1. ordered Hf0.5Zr0.5O2 (space group P21, #4), substitutional Se impurity at the O site, ordered alloy, 2a site coordinated by 2 Zr, 1 Hf and 1 O at an average distance of 2.21 Å: DD-RSH-CAM (remark: this charge state isn't settled) nearest-neighbor Se-Zr distance (charge state -1) 2.43 Å, Se off-site displacement, q = -1 0.45 Å, nearest-neighbor Se-Zr distance (charge state -2) 2.44 Å, Se off-site displacement, q = -2 0.34 Å